Q: What does DFT-r2SCAN give for an undercoordinated C site (three Si neighbors, one dangling bond) to which O has been added near the boundary between SiO2 and the polar planes of 4H-SiC (1.0 Å inside 4H-SiC from interface 2, SiO2/4H-SiC on the (000-1) C face) (remark: one site in one model; a lower structure may be missing; the passivant also bonds to other atoms; the same calculation in HSE06 missed its lab check)?
A: The 0/-1 trap level above the valence band edge of 4H-SiC is 1.35 eV.